Q: What does r²SCAN give for Mg4ZnIn7 (P-3m1)?
A: The field gradient Vzz (Zn) is -3.75 ×10²¹ V/m², the field gradient's asymmetry (Zn) is 0.00, the quadrupole coupling size (Zn) is 11.1 MHz and the highest NQR line (Zn) is 3.32 MHz.

Q: What does r2SCAN+U give for Li2CrTc3O8 (R3m)?
A: The field gradient Vzz (Cr) is -3.03 ×10²¹ V/m², the field gradient's asymmetry (Cr) is 0.00, the quadrupole coupling size (Cr) is 11.0 MHz, the highest NQR line (Cr) is 5.50 MHz, the field gradient Vzz (Tc) is 9.77 ×10²¹ V/m² and the field gradient's asymmetry (Tc) is 0.40.

Q: What does r²SCAN give for Ra2CaPaO6 (C2/m)?
A: The field gradient Vzz (Ra) is 7.13 ×10²¹ V/m², the field gradient's asymmetry (Ra) is 0.97, the field gradient Vzz (Ca) is -0.36 ×10²¹ V/m², the field gradient's asymmetry (Ca) is 0.93, the quadrupole coupling size (Ca) is 0.354 MHz and the highest NQR line (Ca) is 0.069 MHz.

Task: estimate the r2SCAN+U result for CsFeF4 (Pmma).
Answer: field gradient Vzz (Cs) -1.12 ×10²¹ V/m², field gradient's asymmetry (Cs) 0.93, quadrupole coupling size (Cs) 0.093 MHz, highest NQR line (Cs) 0.018 MHz, field gradient Vzz (Fe) -8.00 ×10²¹ V/m² and field gradient's asymmetry (Fe) 0.06